Simulation summary

* IrTaSi (space group Pnma, No. 62): LDA (remark: doubtful: it includes the strain energy of another functional's geometry) heat of formation -0.84 eV per atom
* Bi2Sb4Se3Te6 (space group P3m1, No. 156), Ti on the Bi site (next to 6 Te), 1/6 substitution: r2SCANh (remark: doubtful) theoretical maximum gap around the Fermi energy 0.326 eV, theoretical HOMO-LUMO gap 0.326 eV
* Cr8Ru (space group I4/mmm), (110) surface, 12.1 Å film: HSE06 electronic density of states near the Fermi level (within about 0.2 eV) 0.704 states/eV per atom
* Zr3Ag (space group Pm-3n), Cu substituting for Ag, 1 in 8: PET-OMAD-S (machine-learned potential) substitution energy E_sub 0.20 eV
* (1 1 0) Cr8V surface (space group I4/mmm, No. 139), 12.0 Å thick layer: HSE12s (remark: doubtful: it includes the strain energy of another functional's geometry) surface formation energy 3.94 J/m²
* Au7Pd (space group Fm-3m, No. 225), Cd on the Pd site, 1/4 substitution: optPBE-vdW substitution energy E_sub -0.12 eV
* Sc4C3 (space group I-43d, No. 220), Te on the Sc site, 1/16 substitution: r²SCAN theoretical maximum gap around the Fermi energy 0.810 eV, theoretical HOMO-LUMO gap 0.000 eV
* hexagonal molybdenum ditelluride, Pb on the Mo site, 1/8 substitution: TM (remark: doubtful: it includes the strain energy of another functional's geometry) substitution energy E_sub 3.55 eV
* Ta2PtAl3 (space group P63/mmc): EAM (force field) (remark: doubtful: it relaxed to a cell whose proportions differ from the given one's by over 8%) isotropic shear modulus μ (Hill approximation) 27.70 GPa, polycrystalline Young's modulus (Hill) 77.74 GPa, stiffness matrix element C11 174.1 GPa, stiffness matrix element C12 113.5 GPa, stiffness matrix element C13 110.5 GPa, stiffness matrix element C33 190.6 GPa
* WTaS2Se2 (space group Cm, No. 8): HSE06+D3(BJ) (remark: doubtful: it includes the strain energy of another functional's geometry) heat of formation -0.93 eV per atom
* PtRuHfSi2 (space group I-4m2, No. 119), neutral Ru-on-Pt antisite, vs. pure elements, 45 atoms/cell: MACE-MPA-0 (machine-learned potential) ΔEf 0.16 eV
* ordered Ta0.5Nb0.5WCo4 (space group P3m1, No. 156), Ni on the Co site (site 2 of 4), 1/24 substitution: rev-vdW-DF2 electronic density of states near the Fermi level (within about 0.4 eV) 1.500 states/eV per atom
* VOF3, sheet: r2SCAN+D3(BJ)-ATM E_vac − E_CBM 6.37 eV
* (0 0 1) Ag3TeS3 surface (space group P2_1/m, No. 11), 8.1 Å thick layer: HSEsol electronic density of states near the Fermi level (within about 0.2 eV) 0.221 states/eV per atom
* Ag3TeSe3Br (space group R3m, No. 160), N on the Se site, 1/12 substitution: LAK (remark: doubtful: it includes the strain energy of another functional's geometry) substitution energy E_sub 2.89 eV
* (1 1 0) InCsBr3 surface (space group P-1, No. 2), 8.4 Å thick layer: PBEsol workfunction 4.59 eV
* inverse perovskite InSc3N, W on the In site, 1/8 substitution: r²SCAN substitution energy E_sub 3.00 eV
* (11-20) Al3AgNi surface (space group R3m, No. 160), 5.7 Å thick layer: r²SCAN workfunction 4.30 eV
* (0 0 1) Pd8Fe2Cr surface (space group C2/m, No. 12), 11.6 Å thick layer: r²SCAN (remark: not the ground state) surface formation energy 1.82 J/m²
* Sc5Ru4In (space group P4/mmm), (101) surface, 9.4 Å film: HISS (remark: doubtful) electronic density of states near the Fermi level (within about 0.2 eV) 0.516 states/eV per atom
* Nb2Hf2CN2 (space group Imm2, No. 44): PBEsol electronic density of states near the Fermi level (within about 0.4 eV) 0.411 states/eV per atom
* Au2RhSr8 (space group C2/m, No. 12), Cu on the Au site, 1/6 substitution: PBEsol electronic density of states near the Fermi level (within about 0.4 eV) 0.692 states/eV per atom
* (0 1 0) NiFe2B surface (space group Pnma, No. 62), 9.8 Å thick layer: PBEsol+DMFT maximum long-time d-shell magnetic moment in the paramagnetic phase 2.423 Bohr magnetons, max. d-shell μ_inst 2.653 Bohr magnetons
* Na2CsSbSe4 (space group I-42m, No. 121), neutral Sb-on-Na antisite, vs. pure elements, 32 atoms/cell: LDA (remark: doubtful: it includes the strain energy of another functional's geometry) ΔEf 2.80 eV